DFT results

r2SCAN+rVV10 predicts that an isolated slab with 5 metal-atom layers built from bulk ferroelectric Pca21 HfO2 in the (111) orientation (polar axis c, with 2 × (F⁻ added on the positive face and O replaced by F on the negative face) per 45 Å² cell) (remark: not checked against measurements) has a bulk-normalized polar displacement at the slab center (component along the bulk polarization) of 198 %, a magnitude of the in-plane relative cation–anion displacement in the middle of the slab of 0.465 Å and a relative cation–anion displacement at the centre of the film (positive for cations shifted towards the positive surface) of 0.326 Å.

r2SCAN+rVV10 predicts that an isolated slab with 6 metal-atom layers built from bulk ferroelectric Pca21 ZrO2 in the (100) orientation (polar axis c, with 2 H2O taken up on each face per 26 Å² cell) (remark: not checked against measurements) has a bulk-normalized polar displacement at the slab center (component along the bulk polarization) of 96 %, a magnitude of the in-plane relative cation–anion displacement in the middle of the slab of 0.278 Å and a magnitude of the relative cation–anion displacement along the surface normal in the middle of the slab of 0.000 Å.